When the (001) surface of Y3Mg2Os (space group P4/mmm) is calculated with DFT-r2SCAN, the γ$_{surf}$ is 0.76 J/m^2.
We ran r²SCAN+rVV10 on the (001) surface of Zr3SiO8 (space group I-42m) and found that its γ$_{surf}$ is 1.63 J/m^2.
We ran r²SCAN+U on the (121) facet of perovskite GdCrO$_{3}$ and found that its γ$_{surf}$ is 1.65 J/m^2.
We ran DFT-PBEsol on the (010) facet of Hf$_{3}$AlO (space group No. 63) and found that its γ$_{surf}$ is 1.67 J/m^2.
When the (010) surface of KAuO2 (space group Pmmm) is calculated with r²SCAN+rVV10, the γ$_{surf}$ is 0.45 J/m^2.
We ran DFT-r2SCAN on the (112) facet of Sc$_{3}$Ni$_{3}$Zn (space group No. 63) (spin polarization neglected) and found that its γ$_{surf}$ is 1.64 J/m^2.
When the (110) facet of CdGeAsP (space group No. 24) is calculated with DFT-r2SCAN, the γ$_{surf}$ is 0.64 J/m^2.
When the (101) facet of HfRhSi (space group No. 62) is calculated with DFT-r2SCAN, the γ$_{surf}$ is 2.27 J/m^2.